[MACE-MPA-0 (machine-learned potential)] Pd2AgSn4 (R-3m), Sb substituting for Sn (10-fold site), 1 in 16: energy of substitution = 0.1 eV
[GGA-PBEsol] B4 MgSe, Se-site I (ISe), substitution level 1/36: energy of substitution = 1.9 eV
[PET-OMat-S (machine-learned potential)] Ni6In2SnSb (P2, No. 3), In-site Al (AlIn) (site 2 of 2), substitution level 1/6: energy of substitution = -0.4 eV
[WC] Ge2ZrTiO6 (R3m, No. 160), Ge-site Li (LiGe) (site 2 of 2), substitution level 1/6 (remark: doubtful: it includes the strain energy of another functional's geometry): energy of substitution = -0.1 eV
[r²SCAN] SrPdGe3 (I4mm, No. 107), Pd-site Au (AuPd), substitution level 1/5: energy of substitution = 0.7 eV
[PBEsol+D3(BJ)] Ga2B2P3Sb (P1, No. 1), P-site Te (TeP) (site 2 of 6), substitution level 1/12 (remark: doubtful: it includes the strain energy of another functional's geometry): energy of substitution = 1.8 eV
[r²SCAN] Ti3AlC (R-3m), Pd substituting for Al, 1 in 7: energy of substitution = -0.1 eV
[r2SCAN+D4] Hg3STe2 (C2, No. 5), Te-site I (ITe), substitution level 1/8: energy of substitution = 0.2 eV
[r2SCAN+D3(BJ)-ATM] α-Cu2As2O7, O-site Cl (ClO) (site 1 of 4), substitution level 1/28 (remark: not the ground state; doubtful: it includes the strain energy of another functional's geometry): energy of substitution = 2.6 eV
[PET-OMat-S (machine-learned potential)] ordered Mg0.5Hg0.5Te (Pmn2_1, No. 31), Hg-site Ag (AgHg), substitution level 1/8: energy of substitution = 0.3 eV
[HSE] Ni3Sn (P6_3/mmc, No. 194), Sn-site Fe (FeSn), substitution level 1/6 (remark: doubtful: the cells may be in different spin or electronic states, so their differences needn't come from the stated change): energy of substitution = -0.8 eV
[PET-OMat-S (machine-learned potential)] defect chalcopyrite MnGa2Se4, Mn-site Ag (AgMn), substitution level 1/5: energy of substitution = 0.7 eV
[r²SCAN] SnGe3Si6 (I-4m2), In substituting for Si (next to 2 Ge and 2 Si), 1 in 30 (remark: doubtful): energy of substitution = 0.7 eV
[r2SCAN+rVV10] PdTaF6, F-site Cl (ClF) (site 1 of 2) in a sheet, substitution level 1/24: energy of substitution = 1.9 eV
[r²SCAN] Cu2ZnSnS4 (I-4), Te substituting for S, 1 in 16: energy of substitution = 1.0 eV
[r²SCAN] Sc3Fe2Co7 (R-3m, No. 166), Fe-site Cu (CuFe), substitution level 1/6 (remark: doubtful: it includes the strain energy of another functional's geometry): energy of substitution = 0.4 eV
[r²SCAN] MgPt3O6 (Cmmm, No. 65), Mg-site Na (NaMg), substitution level 1/6: energy of substitution = 2.5 eV
[r2SCAN-L] Ba2CuO3 (Immm, No. 71), Cu-site Sc (ScCu), substitution level 1/5 (remark: doubtful: it includes the strain energy of another functional's geometry): energy of substitution = -4.3 eV
[PET-OMat-S (machine-learned potential)] TiGeO4 (Pmmm, No. 47), Ti-site Ga (GaTi) (site 1 of 2), substitution level 1/8: energy of substitution = 5.1 eV
[PET-OMat-S (machine-learned potential)] Hg4BiS2Cl5 (P2_1, No. 4), Hg-site Pb (PbHg) (site 2 of 4), substitution level 1/8: energy of substitution = -0.8 eV
[r2SCAN+rVV10] stannite-type Cu2ZnSiTe4, Si-site Be (BeSi), substitution level 1/5 (remark: doubtful): energy of substitution = -0.4 eV
[GGA-PBEsol] Ti3CAsN (P-3m1, No. 164), N-site S (SN), substitution level 1/8: energy of substitution = 2.1 eV
[r²SCAN] In2GaBAs4 (Pmm2, No. 25), As-site C (CAs) (next to 2 B), substitution level 1/16: energy of substitution = 1.7 eV
[GGA-PBEsol] YCu4 (Fmmm), Zr substituting for Y, 1 in 6: energy of substitution = 0.3 eV